First-principles data

compound & symmetry & theory & result \\
\hline
Zr$_3$MoRuGa & P3m1 & r2SCAN, with independent particles & extinction coefficient k of the film at 365 nm 3.34; index of refraction of the film at 365 nm 2.94 \\
Rb$_2$S$_3$ & Cmc2$_1$ & DFT-PBEsol & maximum longitudinal piezoelectric constant e$_{33}$ 0.10 C/m²; largest d$_{33}$ over all crystal orientations 4.4 pC/N; maximum piezoelectric voltage constant g$_{33}$ 63.4 mV m/N; highest piezoelectric charge constant in shear 13.2 pC/N; hydrostatic piezoelectric coefficient d$_h$ 2.7 pC/N; max. k_t² 0.5 % \\
Pd$_2$Si & P-62m & r2SCAN, with independent particles & extinction coefficient k of the film at 365 nm 2.55; index of refraction of the film at 365 nm 2.15 \\
In2Te5 & C2/m & r2SCAN+rVV10 & modulus of rigidity (G) 13 GPa; elastic modulus 31 GPa \\